{"formula": "LiNi2Al4", "sg": "R-3m", "xc": "r2SCAN", "plasma energy in r2SCAN [eV]": 7.36, "resistivity at 300 K of a square wire 8 nm wide in r2SCAN [μΩ cm]": 15.3, "phonon-limited resistivity at 77 K by Ziman's formula [μΩ cm]": 0.61, "rise of the phonon-limited resistivity with temperature at 300 K in r2SCAN [% per K]": 0.40, "Drude lifetime of the electrons at 300 K in r2SCAN [fs]": 15.2, "ratio of the highest to the lowest resistivity by direction in r2SCAN": 1.22}
{"formula": "NaPb6Sn", "sg": "Fm-3m, No. 225", "xc": "r2SCAN+rVV10", "net magnetic moment [μB/atom]": 0.0}